DFT-r2SCAN gives Sc3Co2Sn4 (C2/m) a mean atoms-in-molecules (AIM) charge on Sc of 1.48 e, a mean atoms-in-molecules (AIM) charge on Co of -0.55 e and a mean atoms-in-molecules (AIM) charge on Sn of -0.83 e. DFT-r2SCAN predicts that TiNbMn2 (P4/mmm) has a mean atoms-in-molecules (AIM) charge on Ti of 1.22 e, a mean atoms-in-molecules (AIM) charge on Nb of 0.58 e and a mean atoms-in-molecules (AIM) charge on Mn of -0.90 e. DFT-r2SCAN predicts that CaMg2 (Fd-3m) has a mean atoms-in-molecules (AIM) charge on Ca of 1.25 e and a mean atoms-in-molecules (AIM) charge on Mg of -0.63 e. DFT-r2SCAN gives ScZrTaO6 (P4_2nm) a mean atoms-in-molecules (AIM) charge on Sc of 2.15 e, a mean atoms-in-molecules (AIM) charge on Zr of 2.71 e, a mean atoms-in-molecules (AIM) charge on Ta of 3.06 e and a mean atoms-in-molecules (AIM) charge on O of -1.32 e. r2SCAN+rVV10 gives Rb2Nb3Cl9 (C2/m) a mean atoms-in-molecules (AIM) charge on Rb of 0.87 e, a mean atoms-in-molecules (AIM) charge on Nb of 1.39 e and a mean atoms-in-molecules (AIM) charge on Cl of -0.66 e. r2SCAN+rVV10 gives KNaSrBr4 (Imma) a mean atoms-in-molecules (AIM) charge on K of 0.85 e, a mean atoms-in-molecules (AIM) charge on Na of 0.88 e, a mean atoms-in-molecules (AIM) charge on Sr of 1.59 e and a mean atoms-in-molecules (AIM) charge on Br of -0.83 e. DFT-r2SCAN gives Cu6AuZn12 (R-3) a mean atoms-in-molecules (AIM) charge on Cu of -0.16 e, a mean atoms-in-molecules (AIM) charge on Au of -0.90 e and a mean atoms-in-molecules (AIM) charge on Zn of 0.16 e. DFT-r2SCAN gives Sc3AuC (Imma) a mean atoms-in-molecules (AIM) charge on Sc of 1.62 e, a mean atoms-in-molecules (AIM) charge on Au of -2.54 e and a mean atoms-in-molecules (AIM) charge on C of -2.33 e. DFT-r2SCAN gives Sc2WRh5B2 (P4/mbm) a mean atoms-in-molecules (AIM) charge on Sc of 1.66 e, a mean atoms-in-molecules (AIM) charge on W of 0.69 e, a mean atoms-in-molecules (AIM) charge on Rh of -0.75 e and a mean atoms-in-molecules (AIM) charge on B of -0.14 e. DFT-r2SCAN predicts that Sr2NiPt3Si4 (P-4m2) has a mean atoms-in-molecules (AIM) charge on Sr of 1.39 e, a mean atoms-in-molecules (AIM) charge on Ni of -0.26 e, a mean atoms-in-molecules (AIM) charge on Pt of -1.72 e and a mean atoms-in-molecules (AIM) charge on Si of 0.66 e. r2SCAN+U gives LiBiCu2O4 (P4/nmm) a mean atoms-in-molecules (AIM) charge on Li of 0.89 e, a mean atoms-in-molecules (AIM) charge on Bi of 1.71 e, a mean atoms-in-molecules (AIM) charge on Cu of 1.10 e and a mean atoms-in-molecules (AIM) charge on O of -1.20 e. DFT-r2SCAN gives CaPt5Sb2 (Immm) a mean atoms-in-molecules (AIM) charge on Ca of 1.48 e, a mean atoms-in-molecules (AIM) charge on Pt of -0.58 e and a mean atoms-in-molecules (AIM) charge on Sb of 0.70 e. r2SCAN+rVV10 predicts that SrPb2US6 (R3) has a mean atoms-in-molecules (AIM) charge on Sr of 1.55 e, a mean atoms-in-molecules (AIM) charge on Pb of 1.12 e, a mean atoms-in-molecules (AIM) charge on U of 2.20 e and a mean atoms-in-molecules (AIM) charge on S of -1.00 e. DFT-r2SCAN gives CuAuF4 (P-1) a mean atoms-in-molecules (AIM) charge on Cu of 1.41 e, a mean atoms-in-molecules (AIM) charge on Au of 1.18 e and a mean atoms-in-molecules (AIM) charge on F of -0.65 e. DFT-r2SCAN gives ZrCuZn2 (F-43m) a mean atoms-in-molecules (AIM) charge on Zr of 1.41 e, a mean atoms-in-molecules (AIM) charge on Cu of -0.73 e and a mean atoms-in-molecules (AIM) charge on Zn of -0.34 e. DFT-r2SCAN predicts that CaSc2Pd4Zn (R-3m) has a mean atoms-in-molecules (AIM) charge on Ca of 1.33 e, a mean atoms-in-molecules (AIM) charge on Sc of 1.60 e, a mean atoms-in-molecules (AIM) charge on Pd of -1.19 e and a mean atoms-in-molecules (AIM) charge on Zn of 0.24 e. r2SCAN+rVV10 predicts that CsHgInBr4 (C2/m) has a mean atoms-in-molecules (AIM) charge on Cs of 0.86 e, a mean atoms-in-molecules (AIM) charge on Hg of 0.01 e, a mean atoms-in-molecules (AIM) charge on In of 1.43 e and a mean atoms-in-molecules (AIM) charge on Br of -0.57 e. DFT-r2SCAN predicts that BaSr2TeO6 (R-3) has a mean atoms-in-molecules (AIM) charge on Ba of 1.57 e, a mean atoms-in-molecules (AIM) charge on Sr of 1.63 e, a mean atoms-in-molecules (AIM) charge on Te of 3.40 e and a mean atoms-in-molecules (AIM) charge on O of -1.37 e. DFT-r2SCAN gives SrIrSn (C2/m) a mean atoms-in-molecules (AIM) charge on Sr of 1.39 e, a mean atoms-in-molecules (AIM) charge on Ir of -1.23 e and a mean atoms-in-molecules (AIM) charge on Sn of -0.17 e. r2SCAN+rVV10 predicts that Rb2CaBrCl3 (Immm) has a mean atoms-in-molecules (AIM) charge on Rb of 0.88 e, a mean atoms-in-molecules (AIM) charge on Ca of 1.56 e, a mean atoms-in-molecules (AIM) charge on Br of -0.80 e and a mean atoms-in-molecules (AIM) charge on Cl of -0.84 e. DFT-r2SCAN gives Ba2VO3(PO4) (Cm) a mean atoms-in-molecules (AIM) charge on Ba of 1.69 e, a mean atoms-in-molecules (AIM) charge on V of 2.26 e, a mean atoms-in-molecules (AIM) charge on P of 3.86 e and a mean atoms-in-molecules (AIM) charge on O of -1.36 e. DFT-r2SCAN gives LaPtAl (Pbcm) a mean atoms-in-molecules (AIM) charge on La of 1.39 e, a mean atoms-in-molecules (AIM) charge on Pt of -2.72 e and a mean atoms-in-molecules (AIM) charge on Al of 1.34 e. DFT-r2SCAN gives Ti3Mn2Ga3 (P-62m) a mean atoms-in-molecules (AIM) charge on Ti of 1.15 e, a mean atoms-in-molecules (AIM) charge on Mn of -0.75 e and a mean atoms-in-molecules (AIM) charge on Ga of -0.65 e. DFT-r2SCAN gives NbSi (P2_12_12_1) a mean atoms-in-molecules (AIM) charge on Nb of 0.84 e and a mean atoms-in-molecules (AIM) charge on Si of -0.84 e.